4H-SiC, Al at an interstitial site (Al<sub>i</sub>), 4H, q = +3 | HSE06 (partly with r2SCAN force constants) + T-matrix (remark: not checked against measurements; the defect's scattering is probably a little low; a charged defect's resonance can depend on the cell's size) | lowest frequency of resonant phonon scattering, identified from phase shifts, sharp or broad: 8.8 THz
α-GaN, P substitutional on N (P<sub>N</sub>), charge state q = 0 | PBEsol (partly with r2SCAN force constants) + T-matrix (remark: not checked against measurements) | lowest frequency of resonant phonon scattering, identified from phase shifts, sharp or broad: 4.0 THz
Si-I, substitutional Au atom (Au<sub>Si</sub>), q = +1 | PBEsol (partly with r2SCAN force constants) + T-matrix (remark: not checked against measurements; rough, as its electronic state depends on the k-points; the force constants are rough; sensitive to a small gap between the defect's levels) | lowest frequency of resonant phonon scattering, identified from phase shifts, sharp or broad: 1.1 THz
rhombohedral GaInZnO<sub>4</sub> (R3m), Gd substitutional on In (Gd<sub>In</sub>), modeled as ordered, uncharged defect | HSE06 (partly with r2SCAN force constants) + T-matrix (remark: not checked against measurements; the real, disordered material conducts heat much less well) | lowest frequency of resonant phonon scattering, identified from phase shifts, sharp or broad: 2.1 THz
zinc-blende BAs, Sn substitutional on B (Sn<sub>B</sub>), q = +1 | r2SCAN + T-matrix (remark: not checked against measurements) | lowest frequency of resonant phonon scattering, identified from phase shifts, sharp or broad: 3.1 THz
wurtzite ZnO (P6<sub>3</sub>mc), Al substitutional on Zn (Al<sub>Zn</sub>), q = +1 | PBEsol (partly with r2SCAN force constants) + T-matrix (remark: not checked against measurements; the defect's scattering is probably a little low; a charged defect's resonance can depend on the cell's size) | lowest frequency of resonant phonon scattering, identified from phase shifts, sharp or broad: 5.0 THz
zinc-blende InAs (F-43m), Sn substitutional on In (Sn<sub>In</sub>), q = +1 | r2SCAN + T-matrix (remark: not checked against measurements; the defect's scattering is probably a little low; a charged defect's resonance can depend on the cell's size; the host's gap nearly or wholly closes in this functional) | lowest frequency of resonant phonon scattering, identified from phase shifts, sharp or broad: 2.3 THz
rutile SnO<sub>2</sub> (P4<sub>2</sub>/mnm), B substitutional on Sn (B<sub>Sn</sub>), q = -1, B displaced from the lattice site on relaxation, similar to a vacancy–interstitial complex | HSE06 (partly with r2SCAN force constants) + T-matrix (remark: not checked against measurements; the defect's scattering is probably a little low; a charged defect's resonance can depend on the cell's size) | lowest frequency of resonant phonon scattering, identified from phase shifts, sharp or broad: 3.1 THz